KInBiH (space group P3m1) | DFT (LDA) | bulk modulus 24 GPa
Na$_2$MnSiSe$_4$ (space group P$\bar{4}$) | hybrid DFT (HSE06) | calculated band gap 2.90 eV
ordered SnS$_{0.4}$Se$_{1.6}$ (space group C2/m) | DFT (LDA) | calculated smallest direct gap 0.712 eV
PbHg$_5$S$_2$Te$_4$ (space group P3m1) | CAM-B3LYP | calculated band gap 1.99 eV
SrGaTaO$_5$ (space group C2/c), uniaxially strained by +1.5% along [010] | hybrid DFT (HSE06) | volume 13.8 Å³ per atom
In$_2$Ga$_2$AsSb$_3$ (space group R$\bar{3}$m), -2.25% axial strain along [0001] at fixed cross-section | DFT (r2SCAN) | mean distance to the nearest neighbour 2.817 Å | shortest distance from In to its first shell of neighbours 2.816 Å | longest distance from In to its first shell of neighbours 3.066 Å
Ta$_5$Os (space group P4/mmm) | MACE-MPA-0 (machine-learned potential) | elastic constant C44 77.89 GPa | Poisson's ratio (Hill average) 0.373 | longitudinal speed of sound in a polycrystal 4.561 km/s | transverse speed of sound in a polycrystal 2.050 km/s | elastic Debye temperature 265.3 K
InAlB$_2$N$_4$ (space group I$\bar{4}$2m) | WC (remark: doubtful) | hole mass (harmonic mean over directions) 0.611 m_e